First-principles data

amorphous In-Ga-Zn-O (In:Ga:Zn = 4:2:3), In atom (with a share of the trapped electrons; neighbours O at 2.09, 2.16 and 2.33 Å; nearest metal Zn at 2.63 Å; 4.2 Å from the defect) at interstitial H (charge -1; as a hydroxyl; nearest metals Ga at 2.2 Å, Zn at 2.2 Å, Ga at 2.5 Å, Zn at 2.6 Å and In at 3.1 Å) by r2SCAN ΔSCF (remark: not checked against measurements; a learned potential made the glass; metals trap two of the electrons, and in HSE06 such forms are almost never as stable as charge +1; includes a lasting rearrangement of the glass; without the cell's charged background, about 0.2 eV higher per unit of positive charge) → ΔEB(In 3d) with respect to the pristine-film In average 0.09 eV